Simulation summary

Q: What does transition-state theory on rev-vdW-DF2//r2SCAN+rVV10 (no better than guessing on published processes) give for the initial uptake of dichlorobis(cyclopentadienyl)hafnium after the inhibitor (dimethylamino)trimethylsilane (100 Pa; a full layer wherever it stays) on clean W(110) compared with amorphous SiO₂ with an OH density of 4.1 nm⁻² (under 10 Pa of precursor) (remark: this method missed its lab check on sticking probabilities; first steps on ideal surfaces, not a film's selectivity; one patch of a glass that a learned potential made; the reference surface relaxed to a lower form; the slab has a lower form; this approach missed its lab check on selectivity; uptake on SiO2 may be too high; uptake on W(110) is rough)?
A: The orders of magnitude by which uptake on W(110) is faster than on SiO₂ at 150 °C is 25.4 and the orders of magnitude by which uptake on W(110) is faster than on SiO₂ at 250 °C is 20.8.